Computed values

DFT-r2SCAN run on amorphous InGaZnO4 of low density (4.75 g/cm³), O atom (bonded to 1 In and 2 Zn; 3.38 Å from the defect) at an O vacancy holding one H (charge -1; as H on metal; the missing O was bonded to 2 In and 1 Zn; nearest metals In at 2.1 Å, In at 2.1 Å, Zn at 2.2 Å, Zn at 2.7 Å and Zn at 3.6 Å) (remark: not checked against measurements; a learned potential made the glass; metals trap two of the electrons, and in HSE06 such forms are almost never as stable as charge +1; without the cell's charged background, about 0.2 eV higher per unit of positive charge; with the core hole its sign may differ) finished: initial-state O 1s core-level shift (CLS) from the mean O binding energy in the defect-free film = -0.14 eV, O 1s binding energy shift in the initial-state approximation, relative to the same atom without the defect = 0.30 eV
DFT-PBEsol run on hydroxylated monoclinic HfO2(-111), with 2.3 terminal OH and 2.3 bridging OH per nm², band of the torsion of OH bonded to Hf (mixed with the Hf-O stretch of OH bonded to Hf; one mode per cell) at the reacting site before the step O-H* + SiMe3Cl → O-SiMe3* + HCl, 1.3 nm² cell (remark: such values missed their lab check in r2SCAN+rVV10) finished: harmonic frequency = 537 cm^-1
DFT-PBEsol run on Au 4-atom cluster on α-cristobalite SiO₂(101) with 4.9 F per square nanometre, not reacted with the substrate (remark: the same calculation in r2SCAN+rVV10 missed its lab check; the flat form isn't level) finished: energy of the heaped or upright form less the flat-lying form = -0.06 eV
transition-state theory on rev-vdW-DF2//r²SCAN+rVV10 run on bare Ru(0001) surface, tetrakis(dimethylamido)hafnium adsorbed on a full inhibitor layer of benzotriazole (bound by benzotriazole → C6H5N3*; 1.9 per nm²), less one molecule per cell,, surface cell area 1.57 nm², p = 10 Pa (remark: not checked against measurements; with estimated vibrations) finished: log10 of the equilibrium site occupancy (fraction of sites) by the intact molecule at 250 °C, neglecting reactions = -0.2
a mean-field microkinetic model on optB88-vdW//rev-vdW-DF2 (worse than guessing on published processes) run on thermally activated atomic layer deposition of CoSi₂ on the Si termination of CoSi₂(111) by alternating exposure to Co(N,N,N',N'-tetramethylethylenediamine)Cl₂ and then Si₃H₈, doses: 10 Pa for 2 s then 100 Pa for 10 s, with 5 s purges, tmeda: tetramethylethylenediamine (remark: this model missed its lab check; growth from the precursor alone may be false; the precursor already loosens a ligand as it lands; the model has no sink for the precursor's carbon, so any that stays limits growth; some by-products' volatility is assumed; saturation is unsure, as dense layers rebuild the surface; a dose's limit may be the assumed depth at some temperatures) finished: ALD window lower temperature limit, 50–400 °C scan = 175 °C
PBEsol on r²SCAN+rVV10 geometries run on perovskite polymorph of NdInO₃, orthorhombic Pnma, fully relaxed, pseudocubic setting with a ≤ b ≤ c (remark: not checked against measurements) finished: average Born effective charge of O along the a axis = -2.31 e, average Z*bb(O) = -2.51 e, average c-axis Born charge of oxygen = -2.51 e
PBE0-D3(BJ)//ωB97X-D3(BJ) run on gas-phase dissociative electron attachment e⁻ + RuMe3 → RuMe2⁻ + CH3 (remark: not checked against measurements; a ground state's spin is unsure) finished: reaction threshold energy from thermochemistry at 0 K = 1.60 eV
DFT-r2SCAN run on m-zirconia, Y_Zr-Hᵢ complex, charge 0, C1 symmetry, local vibrational mode: the highest of 2, mainly a stretch of O-H finished: H→D isotope shift of the defect's harmonic vibrational frequency = -968.5 cm^-1, harmonic frequency ratio r = ω(H)/ω(D) for deuterium substitution of the defect's hydrogen = 1.376, ¹⁶O → ¹⁸O isotope shift of the harmonic frequency for an O atom 0.97 Å from the defect H atom = -11.0 cm^-1
DFT-PBEsol run on (Al, Ta) co-doped monoclinic Hf₀.₅Zr₀.₅O₂ (P21/c) with 6.25% Al and 6.25% Ta on the cation sites, epitaxially strained to the (001) plane of the polar phase at +2% biaxial strain, in its own lowest-energy orientation, single Hf₁₄Zr₁₄Al₂Ta₂O₆₄ SQS (remark: not checked against measurements) finished: mean static relative permittivity at constant strain = 19.8, strain-clamped static permittivity along the film normal, with both the long axis and the twofold axis in the plane of the film = 22.3, ⟨ε∞⟩ = 5.10, lowest principal low-frequency permittivity at constant strain, electronic plus ionic = 16.7, intermediate principal value of the clamped static dielectric tensor = 20.2, maximum principal static dielectric constant, strain-clamped = 22.4
ωB97X-D3(BJ) run on the transition state of the gas-phase addition OsO4 + BH3 → OsH(O)3(BH2O), singlet path, step 2 of 2 finished: imag. freq. (abs. value) = 241 cm^-1, Os–B bond length (additional bond between the reactants) = 2.65 Å, Mayer bond order of the additional Os–B bond between the two reactants = 0.17, total Hirshfeld charge of the reactant 1 fragment = -0.06 e
transition-state theory on ωB97M-V//r²SCAN+rVV10 with a CCSD(T) cluster correction run on Si(001)-2x1:H containing one Ge atom in the subsurface position right below the reaction site, reaction Si2H6(g) + H* → SiH3* + SiH4(g) (exchange with a surface group; the molecule's Si atom gives one of its own H atoms to the leaving group, and takes the surface's) at a surface Si atom, surface supercell of 2.36 nm² (remark: not checked against measurements) finished: log₁₀ of the rate of crossing the barrier from the gas, per free site, in s⁻¹, at p = 1 Torr and T = 400 °C = -9.6, log₁₀ of the rate of crossing the barrier from the gas, per free site, in s⁻¹, at p = 1 Torr and T = 600 °C = -6.8, log₁₀ of the rate of crossing the barrier from the gas, per free site, in s⁻¹, at p = 1 Torr and T = 800 °C = -5.0, log₁₀ of the rate of crossing the barrier from the gas, per free site, in s⁻¹, at p = 1 Torr and T = 1000 °C = -3.7, log10 of the rate coefficient in s⁻¹ for crossing the barrier out of the adsorbed state at 400 °C = -2.3, log10 of the rate coefficient in s⁻¹ for crossing the barrier out of the adsorbed state at 600 °C = 1.2
ωB97M-V//ωB97X-D3(BJ) run on exchange reaction GeCl₄(g) + BH₃(g) → GeHCl₃(g) + BH₂Cl(g) (remark: not checked against measurements) finished: ΔH_rxn at 298 K = -39.9 kJ mol⁻¹, ΔG of reaction at 100 °C and 1 bar = -50.3 kJ mol⁻¹, ΔG of reaction at 200 °C and 1 bar = -53.0 kJ mol⁻¹, ΔG of reaction at 300 °C and 1 bar = -55.7 kJ mol⁻¹, ΔG of reaction at 400 °C and 1 bar = -58.3 kJ mol⁻¹
ωB97M-V//ωB97X-D3(BJ) run on gas-phase DEA reaction TaF₅(CO) + e⁻ → TaF₄(CO) + F⁻ (remark: not checked against measurements) finished: reaction threshold energy from thermochemistry at 0 K = 2.64 eV
DFT-r2SCAN run on Cu substituting for Rh at the Σ5 (310)[001] symmetric tilt grain boundary in CsCl-type RhAl, one solute atom per 0.84 nm² (remark: not checked against measurements) finished: Rice-Wang ΔW_sep per solute, most favorable free-surface site on either side of the fracture (< 0 embrittling) = -0.11 eV, change in ideal work of separation per area, solute in its most stable free-surface site on either side = -0.02 J/m², segregation energy at the free surface for the solute in its preferred site on either fracture surface, zero at a substitutional site in bulk RhAl (negative = segregates) = -1.20 eV
harmonic transition-state theory on r²SCAN+rVV10//rev-vdW-DF2 run on the reaction CHCHCHCC* → CHCHCH* + C2* on Si-terminated PtSi(011) (axes b < a < c) (remark: the same calculation in rev-vdW-DF2 missed its lab check on barriers) finished: log10(k_rev/s⁻¹) at 300 °C, per site at unit coverages = 2.3
r²SCAN + Kubo-Greenwood on PBEsol geometries run on amorphous solid Al₂Ca, melt-quenched, static structure (remark: this method missed its lab check on glasses; a learned potential made the glass) finished: resistivity at 0 K = 188 μΩ-cm
rev-vdW-DF2 run on AlHCp adsorbed on Al-terminated γ-TiAl(110) finished: d_min(Al–Ti), adsorbate Al to surface Ti = 2.57 Å, nearest-neighbor distance from adsorbate Al to surface Al = 2.58 Å, d_min(H–Al), adsorbate H to surface Al = 1.77 Å, maximum Al-C bond length within the adsorbate = 2.50 Å, largest C-C bond length inside the adsorbate = 1.46 Å, aluminum–hydrogen bond length in the adsorbate = 1.79 Å
B3LYP-D4/C-PCM with no outer waters run on aqueous [As(HPO4)(OH)2]⁻, trigonal pyramidal, singlet, ligand bound by 1 phosphoryl O, protonated at phosphoryl O; ligand, in any protonation state: phosphate finished: bond length from As to the ligand's phosphoryl O = 1.855 Å, shortest distance from As to a coordinated hydroxide oxygen = 1.787 Å, longest As–O(hydroxide) bond length = 1.841 Å
DFT-HSE06 run on interstitial O in amorphous In-Ga-Zn-O with an In:Ga:Zn atomic ratio of 4:1:1, at a site where it rests at charge 0 as a peroxide ion, with O bonded to Zn at 2.08 Å, In at 2.16 Å, and O bonded to In at 2.18 Å, In at 2.31 Å, Zn at 2.36 Å, Fermi level at the conduction band minimum, against ½O2 (remark: a learned potential made the glass; not checked against measurements, and a related check on crystals missed; a single hole may be bound too weakly; one site in one model) finished: ΔEf (charge -1) = 0.59 eV
r²SCAN+rVV10 run on clean (001) surface of C54-type TiSi₂, inhibitor layer of bis(dimethylamino)dimethylsilane (bound by SiMe2(NMe2)2 → SiC4H12N* + C2H6N*), supercell area of 1.57 nm² (remark: this method missed its lab check on layers' densities and losses; the slab has a lower form) finished: saturation density of molecules, until sites are exhausted or further molecules bind over 0.6 eV more weakly than the first = 1.3 molecules per nm²
DFT-r2SCAN run on indium gallium oxide (amorphous, 3 In per 1 Ga), Ga atom (bonded to 4 O; 2.58 Å from the defect) at an O vacancy (charge +2; the missing O was bonded to 2 In and 2 Ga; nearest metals In at 2.2 Å, Ga at 2.4 Å, In at 2.5 Å, Ga at 2.6 Å and Ga at 3.4 Å) (remark: not checked against measurements; a learned potential made the glass; includes a lasting rearrangement of the glass; without the cell's charged background, about 0.2 eV higher per unit of positive charge; with the core hole its sign may differ) finished: initial-state Ga 1s core-level shift (CLS) from the mean Ga binding energy in the defect-free film = 0.10 eV, Ga 1s binding energy shift in the initial-state approximation, relative to the same atom without the defect = 0.36 eV
ωB97M(2)//PBE0-D3(BJ) run on the gas-phase reaction Co(tfac)3 → Co(tfac)2 + tfac, tfac: trifluoroacetylacetonato (remark: not checked against measurements; the functionals disagree widely) finished: ΔH_diss(298 K) of the bond = 265.4 kJ mol⁻¹
B3LYP-D4/C-PCM run on first transition state in the aqueous cleavage of the Si-Si bond of Si(OSiH3)(SiH3)2-SiH3 (a cluster model of silicon under its native oxide) by F⁻, 3 further explicit waters, etchant at 1 mol/L, associative path; at this point: Si-F forms finished: Si(central)–Si(leaving) bond length = 2.347 Å, unsigned wavenumber of the imaginary mode = 78 cm^-1, length of the forming Si–F bond = 2.211 Å, angle θ between the incipient bond and the bond to the leaving group (LG) = 81 °
DFT-r2SCAN run on (Lu, Ta) co-doped monoclinic ZrO₂ (P21/c) with 6.25% Lu and 6.25% Ta on the cation sites, 0 GPa, Zr₂₈Lu₂Ta₂O₆₄ quasirandom supercell, single configuration finished: mean static relative permittivity at constant strain = 20.3, lowest principal low-frequency permittivity at constant strain, electronic plus ionic = 16.6, intermediate principal value of the clamped static dielectric tensor = 21.4, maximum principal static dielectric constant, strain-clamped = 23.1